1. ordered Ga₀.₅Al₀.₅As in #156, neutral aluminum vacancy (site 1 of 4), 48 atoms per supercell: HSE06 (remark: doubtful: the moment doesn't fit the electron count, so bands are partly filled on this k-mesh) computed widest band gap in the vicinity of the Fermi level 0.813 eV, computed energy gap between occupied and unoccupied states 0.000 eV, total magnetic moment per cell 1.989 μB, largest local spin magnetic moment μ_spin 0.311 μB
2. MnLi₂Na₄Cl₈ in #139, substitutional bromine on the chlorine site (next to 2 Li and 4 Na), 1 in every 16 substituted: PBE computed widest band gap in the vicinity of the Fermi level 2.470 eV, computed energy gap between occupied and unoccupied states 2.470 eV
3. TiSiO4 in F-43m, neutral Si-on-Ti antisite, 24-atom cell: HSE06 computed widest band gap in the vicinity of the Fermi level 5.345 eV, computed energy gap between occupied and unoccupied states 5.345 eV
4. tantala (Ta₂O₅) in #65, neutral tantalum vacancy, 28 atoms per supercell: LDA (remark: doubtful: the moment doesn't fit the electron count, so bands are partly filled on this k-mesh) computed widest band gap in the vicinity of the Fermi level 1.275 eV, computed energy gap between occupied and unoccupied states 0.000 eV [experiment: undoped Ta2O5 (phase not stated): band gap = 4.0 eV]
5. ZnCdMgO₃ in #44: LDA computed widest band gap in the vicinity of the Fermi level 0.825 eV, computed energy gap between occupied and unoccupied states 0.825 eV
6. γ-CuI in F-43m, neutral Cu-on-I antisite, 32-atom cell: PBE computed widest band gap in the vicinity of the Fermi level 1.543 eV, computed energy gap between occupied and unoccupied states 1.543 eV [experiment: undoped CuI (F-43m): band gap = 3.1 eV (approximate value)]
7. Al6As5Sb in P3m1, Ge substituting for As (site 2 of 5), 5% Ge: r2SCAN0 (remark: doubtful: the k-mesh, or the interpolation on it, may be too coarse) computed widest band gap in the vicinity of the Fermi level 1.446 eV, total magnetic moment per cell 0.000 μB, largest local spin magnetic moment μ_spin 0.000 μB
8. ordered Hf₀.₅Zr₀.₅O₂ in #115: HSE06@PBE computed widest band gap in the vicinity of the Fermi level 6.281 eV, computed energy gap between occupied and unoccupied states 6.281 eV
9. KLaSiS4 in P21/m: LDA computed widest band gap in the vicinity of the Fermi level 2.437 eV, computed energy gap between occupied and unoccupied states 2.437 eV
10. tetragonal cesium hydrogen difluoride: PBEsol computed widest band gap in the vicinity of the Fermi level 6.569 eV, computed energy gap between occupied and unoccupied states 6.569 eV
11. ordered Ba₀.₇₅Sr₀.₂₅S in #221, neutral strontium self-interstitial, 32 atoms per supercell: HSE06 computed widest band gap in the vicinity of the Fermi level 2.794 eV, total magnetic moment per cell 2 μB, largest local spin magnetic moment μ_spin 0.057 μB
12. TiS3 in P21/m, neutral Ti vacancy, 32-atom cell: r2SCAN+rVV10 computed widest band gap in the vicinity of the Fermi level 0.320 eV, computed energy gap between occupied and unoccupied states 0.000 eV [experiment: undoped TiS3 (P21/m): band gap = 1.3 eV]